| compound | case | functional | remark | gas-phase electronic term ΔE‡_gas of the Gibbs energy of activation at 25 °C [kJ mol⁻¹] | implicit solvation contribution to the free energy barrier at 25 °C [kJ mol⁻¹] | ΔZPE term of the free-energy barrier ΔG‡ at 25 °C [kJ mol⁻¹] | thermal enthalpy term in the activation free energy at 25 °C [kJ mol⁻¹] | activation entropy term −TΔS‡ at 25 °C [kJ mol⁻¹] |
|---|---|---|---|---|---|---|---|---|
| the aqueous cleavage of the Y-O bond of YCl2(H2O)-OY(OH)2(H2O) (a cluster model of Y2O3) by H3PO4 | 3 further explicit waters, etchant at 1 mol/L, a path on which the metal first binds the new group | ωB97M-V/SMD//B3LYP-D4 | this method missed its lab check; the metal has fewer neighbors than in many solids, so may react far more easily than its film; the metal may hold too few waters; ωB97M-V's barriers on metals are below measured ones; forms with a further bridge, which can be much lower, were left out | 47.5 | 2.7 | -3.6 | -4.0 | 7.4 |